We ran r2SCAN+rVV10//rev-vdW-DF2 on the reaction CH3C(O)CHCHCHC* → CH3C(O)CHCCHC* + H* on Ru(0001) (remark: not checked against measurements) and found that its reaction energy with each species adsorbed separately is -0.30 eV.